DFT results

formula & symmetry & system & functional & remark & result \\
\hline
BaI2O6(110) slab & C2/c, #15 & thickness t = 12.3 Å & HSE06 & - & mean nearest-neighbour (NN) spacing 1.897 Å; slab thickness d between the centres of the outermost atoms 11.85 Å; shortest nearest-neighbor distance 1.784 Å \\
Mo2S6Ta & - & neutral Va_{Mo} center (site 1 of 2) in a sheet, 27-atom simulation cell & PBEsol & - & density of states within about 0.4 eV of the Fermi energy 0.476 states/eV per atom \\
Al6CuRu3(010) slab & Amm2, #38 & thickness t = 8.7 Å & HSE06 & - & density of states within about 0.2 eV of the Fermi energy 0.295 states/eV per atom \\
Ag3Cu7 & P4mm, #99 & - & MACE-MPA-0 (machine-learned potential) & - & lowest q = 0 optical phonon frequency ν_opt (minus sign if imaginary) 45.68 cm⁻¹ \\
Cu3Au-type Mn3Sb(111) slab & - & thickness t = 4.3 Å & rev-vdW-DF2 & - & magnetic moment 2.39 μ_B/atom \\
MoCo5 & P-62m & Ir substituting for Co (next to 9 Co and 3 Mo), 1 in 30 & r²SCAN & doubtful & unit-cell edge length a 4.397 Å; length of lattice vector c 4.112 Å; average of the 12 shortest interatomic distances from the doping site 2.563 Å; relative change in mean atomic volume 1.372 % \\
Ag2Au3In & P-6m2, #187 & - & SevenNet-l3i5 (machine-learned potential) & without LO-TO splitting & maximum zone-center phonon frequency (no LO-TO splitting) 129 cm⁻¹ \\
Co3Ni2Pd(11-20) slab & P3m1, #156 & thickness t = 3.8 Å & r²SCAN & - & density of states within about 0.2 eV of the Fermi energy 0.812 states/eV per atom; spin polarisation near the Fermi level -68.32 %; maximum spin magnetic moment on a single atom 2.189 Bohr magnetons \\